DFT results

Si(111) with every top Si atom bearing a single H, etch step (*Si)GeH(OH)2 → *SiH + Ge(OH)2(g) (Ge(OH)2 leaving), lateral cell area of 1.15 nm² | transition-state theory on ωB97M-V//r2SCAN+rVV10 with a CCSD(T) cluster correction (remark: r2SCAN+rVV10 missed its lab check on barriers) | log10[k(25 °C)/s⁻¹] for crossing the barrier -18.3 | log10[k(250 °C)/s⁻¹] for crossing the barrier -4.9 | log10[k(600 °C)/s⁻¹] for crossing the barrier 2.2
hydroxylated (101) surface of α-cristobalite SiO2, 4.9 OH nm⁻², all single silanols, reaction O-H* + B(OEt)3 → O-B(OEt)2* + EtOH (first ligand exchange), 1.63 nm² slab cell | transition-state theory on HSE06-D3(BJ)//r2SCAN+rVV10 (remark: r2SCAN+rVV10 missed its lab check on barriers; a higher saddle may lie on the way) | log10 k_ads→TS (k in s⁻¹) at 100 °C -1.4 | log10 k_ads→TS (k in s⁻¹) at 200 °C 1.3 | log10 k_ads→TS (k in s⁻¹) at 300 °C 3.1 | log10 k_ads→TS (k in s⁻¹) at 400 °C 4.3
Si(001)-(2×1)-H surface in which the nearest equivalent top-layer site not bonded to the reaction site holds one Ge atom, reaction H* + H* → H2(g) (recombinative desorption) at neighbouring atoms of two dimers in one row (Si-H and Si-H), 2.36 nm² slab cell | transition-state theory on HSE06-D3(BJ)//r2SCAN+rVV10 (remark: r2SCAN+rVV10 missed its lab check on barriers) | lg(k/s⁻¹) at 400 °C -3.0 | lg(k/s⁻¹) at 600 °C 1.0 | lg(k/s⁻¹) at 800 °C 3.5 | lg(k/s⁻¹) at 1000 °C 5.2